r²SCAN+rVV10 predicts that the reaction B(CH3)3(g) → B(CH3)2* + CH3* (dissociative adsorption; B(CH3)2 goes to the C atom and CH3 to the Si atom) at two bonded surface atoms (bare Si and bare C) on 4H-SiC(11-20) that is otherwise covered with H (1.07 nm² surface cell) (remark: this method missed its lab check on barriers) has an energy barrier measured from the adsorbed state of 0.30 eV, an E<sub>TS</sub> relative to separated reactants of -0.16 eV, an E<sub>a</sub>,rev of 1.92 eV and an overall activation energy, largest rise from any state to a later one of 0.30 eV.
optB88-vdW//r²SCAN+rVV10 predicts that the reaction N-H* + SiH3(NiPr2) → N-SiH2(NiPr2)* + H2 (SiH3(NiPr2) = (diisopropylamino)silane) on amorphous Si3N4 with 4.3 NH2 and 4.3 NH per nm² (1.16 nm² cell) (remark: r2SCAN+rVV10 missed its lab check on barriers; a lower path may exist; its edge-sharing tetrahedra may be unusually reactive; one patch of a glass that a learned potential made; the slab has a lower form) has a reaction barrier from the adsorbed state of 1.40 eV and an E<sub>TS</sub> relative to the separated reactants of 0.58 eV.
rev-vdW-DF2//r²SCAN+rVV10 predicts that the reaction O-H* + SiMe2(nBu)(NMe2) → O-SiMe2(nBu)* + HNMe2 (SiMe2(nBu)(NMe2) = butyl(dimethylamino)dimethylsilane) on amorphous SiO<sub>2</sub> with 4.1 OH/nm² (1.45 nm² supercell) (remark: r2SCAN+rVV10 missed its lab check on barriers; one patch of a glass that a learned potential made; the slab has a lower form) has a reaction barrier from the adsorbed state of 0.60 eV and an E<sub>TS</sub> relative to the separated reactants of -0.57 eV.
r²SCAN+rVV10 gives the reaction WF6 → WF5* + F* at a full inhibitor layer of acetylacetone (enol) (bound by Hacac → C5H7O2* + ½ H2; 3.4 per nm²) on bare (100) face of TiN (1.78 nm² supercell) (remark: not checked against measurements; its electronic state is in doubt; the adsorbed precursor is ionized, so this holds only at about one per cell) a reaction barrier from the adsorbed state of 1.98 eV.
r²SCAN+rVV10 predicts that the etch step CCl4(g) → CCl3 (on 2 Re) + Cl (on 3 Re), where the CCl3 is held only through its Cl, with no bond from its C to the surface (CCl4 breaking its C-Cl bond) on bare Re(0001) (1.05 nm² cell) (remark: not checked against measurements) has an energy barrier from the adsorbed state of 0.06 eV, a transition state energy with respect to the separated reactants of -1.48 eV and an overall energy barrier (largest energy rise from any state to any later state) of 0.06 eV.
r²SCAN+rVV10 predicts that the reaction Al (adatom) + Ga (top layer) → Al (top layer) + Ga (adatom) (an adatom's exchange into the top layer) on bare GaN(11-20) (1.14 nm² surface cell) (remark: not checked against measurements; its electronic state is in doubt) has an energy barrier of 1.29 eV and an E<sub>a</sub>,rev of 3.01 eV.
HSE06-D3(BJ)//r²SCAN+rVV10 gives the etch step (*Ge)2(*GeH)GeH + HBr(g) → (*Ge)2(*GeH)GeBr + H2(g) (HBr replacing H) on (2×1) Ge(100) with one hydrogen atom chemisorbed on each atom of the surface dimers (1.28 nm² surface cell) (remark: r2SCAN+rVV10 missed its lab check on barriers; a lower path may exist) an activation energy E<sub>a</sub> with respect to the adsorbed reactant state of 1.14 eV, a TS energy relative to isolated reactants of 0.85 eV, a reverse barrier height measured from the adsorbed product state of 1.82 eV and an overall activation barrier including desorption (largest uphill energy difference from any state to a later one) of 1.14 eV.
RPBE//r²SCAN+rVV10 gives the etch step *OH + *OH → *O + H2O(g) (H2O forming from OH and a neighbouring OH; once the site has reacted with 2 HBr) on bare (110) surface of rutile TiO<sub>2</sub> (1.15 nm² surface cell) (remark: not checked against measurements; sensitive to the slab's thickness; the initial surface may have a lower form) a reaction barrier of 1.18 eV and an E<sub>a</sub>,rev (from the adsorbed products) of 0.90 eV.
r²SCAN+rVV10 gives the ligand transfer F* + CCl4 → Cl* + CFCl3, which hands Cl to a top Zr atom (originally bonded to 6 F) on β-phase ZrF<sub>4</sub>(100) (1.54 nm² surface cell) (remark: this method missed its lab check on barriers) an energy barrier from the adsorbed state of 0.51 eV, a transition state energy with respect to the separated reactants of -0.07 eV, a barrier for the reverse step, starting from an intermediate of 0.24 eV and a maximum energy climb along the path through desorption, from any state to a later one of 0.57 eV.
rev-vdW-DF2//r²SCAN+rVV10 predicts that the reaction PH2* → PH* + H* (decomposition of an adsorbed fragment; the group's H moves to a surface Si atom that is two bonds from its site, and its P atom bonds to a surface Si atom that is two bonds from its site) at the two atoms of one dimer (Si-PH2 and Si-H) on otherwise clean Si(001) surface in its 2×1 reconstruction under −1.5% in-plane strain (2.29 nm² surface cell) (remark: r2SCAN+rVV10 missed its lab check on barriers; a bare dimer is flat rather than buckled in some state) has an energy barrier of 0.98 eV and an E<sub>a</sub>,rev of 1.09 eV.
optB88-vdW//r²SCAN+rVV10 predicts that the reaction RuO3(OH)* + H2 → (RuO3(OH)·H2)* (with its H-H bond parted) on hydroxylated monoclinic ZrO2(-111), with 4.5 bridging OH per nm², carrying the product of O-H* + RuO4 → O-RuO3(OH)* (1.33 nm² supercell) (remark: not checked against measurements) has a reaction barrier from the adsorbed state of 0.17 eV, an E<sub>TS</sub> relative to the separated reactants of 0.08 eV and an E(adsorbed products) − E(separated reactants) of -2.83 eV.
rev-vdW-DF2//r²SCAN+rVV10 predicts that the reaction H* + H* → H2(g) (recombinative desorption) at neighbouring atoms of two dimers in one row (Ge-H and Ge-H) on H-covered Ge(001)-2×1, with one B atom as the first atom's partner in its dimer (no H on B, 2.56 nm² cell) (remark: r2SCAN+rVV10 missed its lab check on barriers) has an energy barrier of 1.30 eV and an activation energy of the reverse reaction starting from the adsorbed products of 0.32 eV.
HSE06-D3(BJ)//r²SCAN+rVV10 gives the reaction BH3(g) → BH2* + H* (dissociative adsorption) at the two atoms of one dimer (bare Ge and bare Ge) on clean Si0.5Ge0.5(001)-2×1, strained to the lattice of Si (−2.0%) (2.36 nm² cell) (remark: r2SCAN+rVV10 missed its lab check on barriers; one random arrangement of the alloy) an energy barrier measured from the adsorbed state of 0.13 eV, an E<sub>TS</sub> relative to separated reactants of -1.29 eV and an E<sub>a</sub>,rev of 0.10 eV.
HSE06-D3(BJ)//r²SCAN+rVV10 predicts that the reaction Ge2H6(g) → GeH3* + GeH3* (dissociative adsorption) at the two atoms of one dimer (bare Si and bare Si) on H-precovered Si(001)-(2×1), reaction site excepted, with one Ga atom in the subsurface directly under the site (2.36 nm² surface cell) (remark: r2SCAN+rVV10 missed its lab check on barriers) has an energy barrier measured from the adsorbed state of 0.55 eV, an E<sub>TS</sub> relative to separated reactants of -0.06 eV and an overall activation energy, largest rise from any state to a later one of 0.55 eV.
RPBE//r²SCAN+rVV10 gives the reaction CH3* + H* → CH4(g) (recombinative desorption) at two neighbouring top atoms (Ga-CH3 and Ga-H) on otherwise H-capped GaN(0001) (in-plane strain ε = −3.0%) (3/4 ML H, 0.99 nm² supercell) (remark: r2SCAN+rVV10 missed its lab check on barriers) an energy barrier of 2.35 eV and an activation energy of the reverse reaction starting from the adsorbed products of 0.60 eV.
r²SCAN on r²SCAN+rVV10 geometries predicts that the reaction Si-N + NH3 → Si-NH2 + H-N of one molecule with one Si-N bond in hydrogenated amorphous silicon carbon nitride (SiCN:H) with 21 at.% H (model composition Si<sub>46</sub>N<sub>32</sub>C<sub>26</sub>H<sub>28</sub>) (site-averaged over 3 representative bonds) (remark: barely checked against measurements; the glass is a bond-switching model; this glass's gap and easiest reactions may be those of defects; probably about 0.2 eV too low, to judge by coupled cluster on molecules; many such bonds gave no path; at some sites the attacked bond doesn't fully break; at some sites the search may have missed a lower form; at some sites a higher saddle may lie on the way; at some sites it includes the molecule's move from another atom, where it may react more easily) has an E<sub>a</sub> (from the molecule's lowest state next to the bond) of 2.12 eV.
r²SCAN+rVV10 gives the reaction O-H* + MoCp2H2 → O-MoH2(C5H5)* + CpH (MoCp2H2 = bis(cyclopentadienyl)dihydridomolybdenum) on amorphous Al2O3 with 7.2 OH per nm² (1.11 nm² cell) (remark: this method missed its lab check on barriers; one patch of a glass that a learned potential made; the slab has a lower form) a reaction barrier from the adsorbed state of 1.74 eV and an E<sub>TS</sub> relative to the separated reactants of 0.61 eV.
RPBE//r²SCAN+rVV10 gives the reaction P (second layer) + Ge (top layer) → P (top layer) + Ge (second layer) (direct exchange between the top two layers; the two bonded atoms swap places directly, with no adatom or vacancy to help) on clean Si(001)-2×1 whose outermost atomic layer is Ge (2.36 nm² surface cell) (remark: not checked against measurements) an energy barrier of 1.65 eV and an E<sub>a</sub>,rev of 1.67 eV.
rev-vdW-DF2//r²SCAN+rVV10 predicts that the reaction Ru(dmbd)(CO)3 → Ru(dmbd)(CO)2* + CO (Ru(dmbd)(CO)3 = tricarbonyl(2,3-dimethylbutadiene)ruthenium) on amorphous WO<sub>3</sub> with an OH density of 4.1 nm⁻², as a model of native W oxide (1.46 nm² supercell) (remark: r2SCAN+rVV10 missed its lab check on barriers; a lower path may exist; one patch of a glass that a learned potential made) has a reaction barrier from the adsorbed state of 1.63 eV and an E<sub>TS</sub> relative to the separated reactants of 0.93 eV.
RPBE//r²SCAN+rVV10 gives the reaction BuSH → SBu* + H* (by S-H scission; BuSH = butanethiol) on Ir(111) (clean surface) (1.02 nm² supercell) (remark: r2SCAN+rVV10 missed its lab check on barriers) a reaction barrier from the adsorbed state of 0.35 eV and an E<sub>TS</sub> relative to the separated reactants of 0.02 eV.
r²SCAN+rVV10 predicts that the reaction O-H* + MoCl5 → O-MoCl4* + HCl on OH-covered Cu<sub>2</sub>O(100) (5.6 bridging OH per nm²), a model for native Cu oxide (1.43 nm² supercell) (remark: this method missed its lab check on barriers; a lower path may exist; an electron probably moves on adsorption; includes a rearrangement of the surface) has a reaction barrier from the adsorbed state of 0.64 eV.
HSE06-D3(BJ)//r²SCAN+rVV10 gives the reaction MoOF4 → MoOF3* + F* on amorphous HfO2 with 6.7 OH per nm² (1.19 nm² cell) (remark: r2SCAN+rVV10 missed its lab check on barriers; a higher saddle may lie on the way; includes a rearrangement of the surface; one patch of a glass that a learned potential made; other bonds change too; the adsorbed molecule has a nearly broken bond) a reaction barrier from the adsorbed state of 0.74 eV.
ωB97M-V//r²SCAN+rVV10 gives the reaction GeH4(g) + H* → GeH3* + H2(g) (exchange with a surface group; the molecule's Ge atom gives one of its own H atoms to the leaving group, and takes the surface's) at a surface Si atom on H-covered pseudomorphic Si<sub>0.75</sub>Ge<sub>0.25</sub>(001)-2×1 with the in-plane lattice of Si, film strain −1.0% (2.36 nm² surface cell) (remark: not checked against measurements; a higher saddle may lie on the way; one random arrangement of the alloy; other bonds change too) an energy barrier measured from the adsorbed state of 2.24 eV, an E<sub>TS</sub> relative to separated reactants of 1.97 eV, an activation energy of the reverse reaction starting from the adsorbed products of 2.28 eV and an overall barrier height, largest energy difference between any state and a later, higher one, counting desorption of 2.24 eV.
rev-vdW-DF2//r²SCAN+rVV10 gives the reaction O-H* + MoO2Cl2 → O-MoO2Cl* + HCl (first ligand exchange) on bixbyite-structure In<sub>2</sub>O<sub>3</sub>(111) surface hydroxylated with 3.4 bridge-bonded OH per nm² (1.78 nm² surface cell) (remark: r2SCAN+rVV10 missed its lab check on barriers; a more strongly bound state lies off this path) an energy barrier measured from the adsorbed state of 0.66 eV and an overall barrier height, largest energy difference between any state and a later, higher one, counting desorption of 0.74 eV.
HSE06-D3(BJ)//r²SCAN+rVV10 predicts that the reaction PH3(g) → PH2* + H* (dissociative adsorption) at the two atoms of one dimer (bare As and bare As) on clean GaAs(001) with the β2(2×4) reconstruction (one of the top dimers, in-plane cell area 2.55 nm²) (remark: r2SCAN+rVV10 missed its lab check on barriers) has an energy barrier measured from the adsorbed state of 1.63 eV, an E<sub>TS</sub> relative to separated reactants of 0.70 eV and a reverse barrier relative to an intermediate state of 1.18 eV.
rev-vdW-DF2//r²SCAN+rVV10 gives the reaction H* + H* → H2(g) (recombinative desorption) at the two atoms of one dimer (Ge-H and Sn-H) on otherwise Cl-covered Ge(001)-2×1 (2.56 nm² cell) (remark: r2SCAN+rVV10 missed its lab check on barriers; the surface rearranged as it relaxed) an energy barrier of 1.44 eV and an activation energy of the reverse reaction starting from the adsorbed products of 1.03 eV.
r²SCAN+rVV10 gives the reaction HfCp2Me2 → Hf(C5H5)Me2* + C5H5* (HfCp2Me2 = bis(cyclopentadienyl)dimethylhafnium) on Pt(111) (clean surface) (1.07 nm² supercell) (remark: this method missed its lab check on barriers; a higher saddle may lie on the way; a lower, reacted state exists; its electronic state is in doubt) a reaction barrier from the adsorbed state of 0.08 eV.
r²SCAN+rVV10 predicts that the reaction BH3(g) → BH2* + H* (dissociative adsorption; BH2 goes to the As atom and H to the Si atom) at the two atoms of one dimer (bare Si and bare As) on clean Si(001)-2×1 (2.36 nm² cell) (remark: this method missed its lab check on barriers; a barrierless path may exist; a higher saddle may lie on the way; the adsorbed state is at another site; the saddle may be that of another motion) has an energy barrier measured from the adsorbed state of 1.27 eV.
r²SCAN+rVV10 gives the reaction PH3(g) → PH2* + H* (dissociative adsorption) at the two atoms of one dimer (bare Ge and bare Ge) on clean Ge<sub>0.875</sub>Sn<sub>0.125</sub>(001)-(2×1) strained to Ge (−1.9%) (2.56 nm² surface cell) (remark: this method missed its lab check on barriers; one random arrangement of the alloy) an energy barrier measured from the adsorbed state of 0.87 eV, an E<sub>TS</sub> relative to separated reactants of -0.15 eV and an E<sub>a</sub>,rev of 1.38 eV.
rev-vdW-DF2 on r²SCAN+rVV10 geometries predicts that the reaction Si-OH + H2O → Si-OH + H2O of one molecule with one Si-OH bond in OH-containing amorphous SiO<sub>2</sub> (OH/Si molar ratio 1/6, cell composition Si<sub>36</sub>O<sub>75</sub>H<sub>6</sub>) (site-averaged over 3 representative bonds) (remark: barely checked against measurements; the glass is a bond-switching model; probably about 0.2 eV too low, to judge by coupled cluster on molecules; at some sites it includes the molecule's move from another atom, where it may react more easily) has an E<sub>a</sub> (from the molecule's lowest state next to the bond) of 1.24 eV.
rev-vdW-DF2//r²SCAN+rVV10 predicts that the reaction HfCl4 → HfCl3* + Cl* on Co(0001), with a full layer of H in fcc hollows (0.84 nm² cell) (remark: r2SCAN+rVV10 missed its lab check on barriers; a higher saddle may lie on the way) has a reaction barrier from the adsorbed state of 0.87 eV and an E<sub>TS</sub> relative to the separated reactants of 0.47 eV.
rev-vdW-DF2//r²SCAN+rVV10 gives the reaction BuSH → SBu* + H* (by S-H scission, on the surface's metal atoms; BuSH = butanethiol) on O-precovered Ru(0001) (θ = 0.25 ML, hcp hollows, 2×2 structure) (1.01 nm² supercell) (remark: r2SCAN+rVV10 missed its lab check on barriers) a reaction barrier from the adsorbed state of 0.57 eV and an E<sub>TS</sub> relative to the separated reactants of -1.10 eV.